Simulation summary

r²SCAN gives Sr3MnN3 in P6_3/m a magnetisation μ_0M of 0.18 T and an electron spin polarisation at ε_F of 99 %.